In<sub>4</sub>Ga<sub>3</sub>P<sub>5</sub>As<sub>2</sub> in #160 by PET-OMAD-S (machine-learned potential) (remark: without LO-TO splitting) -> highest-frequency Γ mode without LO–TO splitting 351 cm⁻¹
WTe<sub>2</sub>, freestanding sheet, +3% uniaxial strain along a shortest lattice vector, other dimensions held by SCAN -> E<sub>vac</sub> − E<sub>VBM</sub> 4.89 eV
TaNb3P4 in P1, C2 order by PET-OMAD-S+D3(BJ) (machine-learned potential) -> volume 15.0 Å³/atom
HfPdNi in Pnma, at 10 GPa by LDA -> near-Fermi-level density of states (DOS, window half-width ≈ 0.4 eV) 0.651 states/eV per atom
CrF<sub>2</sub> in #14, +2.25% uniaxial strain along [100] by PBE -> largest atomic spin magnetic moment 4.059 μB [experiment: unstrained CrF2 (distorted rutile, P21/c): ordered moment = 4 μB (for Cr)]
SrPbRu<sub>2</sub>O<sub>6</sub> in #38 by MACE-MPA-0 (machine-learned potential) -> volume 12.7 Å³/atom
NaAgClBr in #160, +1.5% biaxial strain in the (0001) plane by RPBE -> E<sub>strained</sub> − E<sub>unstrained</sub> 1.147 meV per atom, direction-averaged in-plane stress σ<sub>ip</sub> (positive for tension) 0.442 GPa
CuAlAsCl in R3m by PBEsol -> direction-averaged hole mass m<sub>h</sub> (harmonic mean) 0.329 m0
CoCu in #10 by PBE -> near-Fermi-level density of states (DOS, window half-width ≈ 0.2 eV) 0.863 states/eV per atom, spin polarisation in the vicinity of the Fermi level -60.20 %, largest atomic spin magnetic moment 1.659 μB
WMoS<sub>4</sub> in #160, +2.25% biaxial strain in the (0001) plane by PET-OMat-S+D3(BJ) (machine-learned potential) -> volume 18.1 Å³/atom
cubic AlF<sub>3</sub>, +1.5% uniaxial strain along [001] by HSE06@PBE -> calculated minimum direct band gap 10.65 eV [experiment: unstrained AlF3 (R-3c): band gap = 11.0 eV (approximate value)]
Ta<sub>5</sub>NbN<sub>6</sub> in #174, +1.2% uniaxial strain along [11-20] by PBEsol -> near-Fermi-level density of states (DOS, window half-width ≈ 0.4 eV) 0.110 states/eV per atom, E<sub>strained</sub> − E<sub>unstrained</sub> 2.050 meV per atom, uniaxial stress (tension positive) 5.143 GPa
Sc<sub>5</sub>In<sub>2</sub>N<sub>7</sub> in #12, C2/m order with 48% unlike pairs by PBE -> total energy minus that of the C2/m configuration in which 38% of pairs are unlike 6.832 meV per atom
Ag<sub>7</sub>CuNi<sub>4</sub>Sn<sub>4</sub> in #6, +1% biaxial strain in the (010) plane by LDA -> near-Fermi-level density of states (DOS, window half-width ≈ 0.4 eV) 0.457 states/eV per atom
InGaSb<sub>2</sub> in #156 by PBE (remark: doubtful) -> single-crystal elastic constant C44 18.59 GPa, ν<sub>VRH</sub> 0.261, estimated Vickers hardness (empirical correlation) 3.382 GPa, speed of sound (longitudinal, polycrystalline) 3.621 km s⁻¹, polycrystalline transverse sound velocity 2.061 km s⁻¹, Debye temperature Θ<sub>D</sub> from the average sound velocity 211.1 K
HgCdSeTe in #119 by SCAN -> calculated band gap 0.00 eV
Cd<sub>3</sub>S<sub>2</sub>Se in #8, -0.75% biaxial strain in the (100) plane by HSE06@PBE -> calculated minimum direct band gap 1.773 eV
PtAu in #166 by PET-OMAD-S (machine-learned potential) -> volume 15.9 Å³/atom
MgCdBr<sub>4</sub>, freestanding sheet by LDA -> ΔH<sub>f</sub> -1.43 eV/atom
TaRuIrCo in #47 by MACE-MPA-0 (machine-learned potential) (remark: without LO-TO splitting) -> highest-frequency Γ mode without LO–TO splitting 196 cm⁻¹
TaSn<sub>2</sub>Se<sub>6</sub> in #164 by PBE+D3(BJ) -> ΔH<sub>f</sub> -0.47 eV/atom
CdZnS2 in P3m1, -2% biaxial strain in the (11-20) plane by PBE -> volume 22.8 Å³/atom
SnSiGe<sub>2</sub> in #156, +3% biaxial strain in the (0001) plane, other dimensions held by LDA -> density of states at the Fermi level 0.069 states/eV per atom, E<sub>strained</sub> − E<sub>unstrained</sub> 20.73 meV per atom, direction-averaged in-plane stress σ<sub>ip</sub> (positive for tension) 4.327 GPa
AlNbO<sub>4</sub> in #115, on the lattice of TiNbO4 by revPBE -> calculated band gap 1.94 eV